At the r²SCAN level, Pd4PtAu3 (I4/mmm, #139) shows a slope of ln(magnetic moment) vs. ln(volume) of 2.01 and a hydrostatic bulk modulus of 180 GPa.